H solute at the (20-21)[1-210] STGB in hcp Ru, solute concentration per unit boundary area: 1.39 nm⁻²; r2SCAN meta-GGA (remark: this method missed its lab check); energy change on moving the solute from its most stable bulk Ru site to the most stable segregation site (negative if bound): -0.25 eV